Q: What does r²SCAN+rVV10 give for a surface Zn atom (bonded to 3 O, and to O of the adsorbate; level with the adsorbate-free surface's top heavy atom) beside the adsorbed product of the step MeOH → OMe* + H* (MeOH dissociates at a bond to H) on bare w-ZnO(10-10) (adsorbate coverage of 0.75 per nm²) (remark: the product may have lower forms)?
A: The distance from Zn to its nearest bonded O neighbour is 1.94 Å, the length of the longest zinc–oxygen bond is 2.10 Å and the Zn(surface)-O(adsorbate) bond distance is 1.95 Å.